Calculated properties

When Ba2Ga2Se5 [Pbca] is calculated with the study of doping limits (r²SCAN+rVV10, against HSE06's band edges), the p-type pinning level E$_{pin}$ − E$_{VBM}$ is -0.18 eV, the CBM energy minus n-type Fermi-level pinning energy is 0.34 eV and the larger of the n-type and p-type doping limits is 0.34 eV.
When SrO$_2$ [I4/mmm, No. 139] (compare: structure) is calculated with LDA, the theoretical LDA band gap is 2.53 eV.
When Mg$_7$O$_6$F$_2$ [P$\bar{3}$m1, No. 164] is calculated with r2SCAN, the magnetic moment is 0.00 Bohr magnetons per atom.
We ran r2SCAN on L21 Co$_2$FeAl and found that its theoretical band-gap energy is 0.00 eV.
When ScV$_3$O$_9$ [C2/c, No. 15] is calculated with derived from HSE06, and from the study of self-trapping (r²SCAN, with the carrier's self-interaction removed), with any spin-orbit correction, the theoretical energy gap, corrected for any spin-orbit coupling, minus the depth of the self-trapped hole (STH) state measured from the VBM is 2.63 eV.
We ran a hydrogen-like model (on r²SCAN+rVV10's band mass) on a substitutional F impurity at the O site in tetragonal BiOCl [P4/nmm, No. 129] (remark: a hydrogen-like estimate) and found that its dopant donor level below the CBM (HSE06) is 0.00 eV and its deepest defect level from the nearest band edge (HSE06) is 0.00 eV.
We ran G0W0 with spin-orbit coupling on Cd$_{15}$ZnSe$_{16}$S$_{16}$ [R3, No. 146] and found that its theoretical band-gap energy is 2.00 eV.
When W$_2$Mo$_2$C$_3$ [Pmn2$_1$, No. 31] is calculated with r2SCAN, the average volume per atom is 11.3 Å^3/atom.